First-principles data

With HSE06, we obtain for the (100) MnSr2O3F surface (P4/nmm) (9.5 Å thick layer) (remark: not the ground state; doubtful: it includes the strain energy of another functional's geometry) a specific surface energy of 0.81 J m⁻².

Calculations on Cu2YMg (Fm-3m) with r2SCAN yield a density of states within about 0.2 eV of the Fermi energy of 0.736 states/eV per atom and a ⟨v_F⟩ of 4.854 10⁵ m/s.

Calculations on the (100) AgNbHf surface (P4/nmm) (8.5 Å thick layer) with HSE06 yield a density of states within about 0.2 eV of the Fermi energy of 0.635 states/eV per atom.

Calculations on the (11-20) Bi2YLa surface (R-3m) (9.1 Å thick layer) with r2SCAN+SOC yield a calculated E_g of 0.00 eV.

Calculations on the (110) CaNaP surface (F-43m) (9.5 Å thick layer) with HSE06 yield a calculated smallest valence-to-conduction band gap at the same k-point of 2.165 eV.

Calculations on Sn2Rh (I4/mcm) with r2SCAN+rVV10+SOC yield a density of states within about 0.4 eV of the Fermi energy of 0.354 states/eV per atom.

Calculations on neutral Ru(Ta) in Ru3Ta2La (P4/mmm) (24-atom simulation cell) with r2SCAN yield an average outward displacement of the defect's nearest neighbors of 0.014 Å and a maximum atomic displacement in the host lattice of 0.309 Å.

With HSE06, we obtain for the (10-10) surface of La2Rh3Ge (P63/mmc) (14.6 Å film) a calculated E_g of 0.00 eV.

With HSE06, we obtain for the (110) surface of Ru2CoNi2Al5 (P4/mmm) (6.2 Å film) a density of states within about 0.2 eV of the Fermi energy of 0.286 states/eV per atom, a spin polarization near E_F of 4.39 % and a maximum site-projected spin moment of 1.522 μ_B.

Calculations on BaSr2RuO5 (Imm2) with SevenNet-0 (machine-learned potential) yield a formation energy per atom of -2.16 eV/atom.

Calculations on the (010) surface of Ba2Ag2Sn (C2/c) (9.4 Å film) with PBEsol yield a specific surface energy of 0.72 J m⁻².

Calculations on PbHf2C MAX phase with HSE06 yield a density of states within about 0.2 eV of the Fermi energy of 0.319 states/eV per atom.

Calculations on Bi(Te) in GaAgSTe (I2_12_12_1) (site fraction 1/8) with r2SCAN yield an a of 5.797 Å, a b lattice parameter of 6.252 Å, a unit-cell edge length c of 11.38 Å, a mean distance between the dopant and its 4 nearest neighbours of 2.771 Å and an atomic volume change ΔΩ/Ω_0 of 0.204 %.

Calculations on a neutral C-on-Al antisite (3-fold site) in GdAl3C3 (P63/mmc) (42-atom cell) with r2SCAN yield a density of states within about 0.4 eV of the Fermi energy of 0.069 states/eV per atom, a spin polarization near E_F of 34.50 %, a net spin magnetic moment per cell of 42.83 μ_B and a maximum site-projected spin moment of 6.819 μ_B.

With WC, we obtain for the (101) Sn4Au5 surface (I4/m) (11.3 Å thick layer) (remark: doubtful: it includes the strain energy of another functional's geometry) a specific surface energy of 0.62 J m⁻².

Calculations on Rh2FeTi3 (P4/mmm) with r2SCAN yield an a of 2.939 Å, a unit-cell edge length c of 9.763 Å, a ρ_calc of 7.981 g/cm3, a mean NN distance of 2.612 Å and a minimum distance between any two atoms of 2.555 Å.